Q: What does rSCAN give for a sheet of GaSbSe2Te (+3% biaxial strain in its plane) (remark: doubtful)?
A: The electron affinity χ is 5.38 eV.

Q: What does PET-OMAD-S (machine-learned potential) give for Al₂GaN₄Y in I4/mmm, No. 139?
A: The mean atomic volume is 10.5 Å³/atom.

Q: What does AM05 give for ZnSiN2 in P3m1?
A: The hole effective mass (harmonic mean over directions) is 0.620 m_0.

Task: estimate the GGA-PBEsol result for ordered Ga₀.₅Al₀.₅P in Pmc2₁, No. 26 (-1.2% uniaxial strain along [001]).
Answer: low-frequency dielectric constant 11.5

Q: What does r2SCAN+D3(BJ) give for Cd₄Hg₂Se₃Te₃ in P3m1, No. 156 (remark: without LO-TO splitting)?
A: The ω_max(Γ) is 194 1/cm.

Q: What does DFT-LDA give for KBaTi2O6 in P4/mmm?
A: The electronic DOS in a window of about ±0.2 eV centered on the Fermi energy is 0.494 states/eV per atom.

Task: estimate the SevenNet-0+D3(BJ) (machine-learned potential) result for Bi₂KO₄Rb in C2, No. 5.
Answer: bulk elastic modulus 27 GPa

Task: estimate the PET-OMat-S (machine-learned potential) result for Mg3FeB8 in Cmmm (+1.5% biaxial strain in the (001) plane, other dimensions held).
Answer: E_strain 4.905 meV per atom and average in-plane stress (σ_xx + σ_yy)/2 (tensile > 0) 5.557 GPa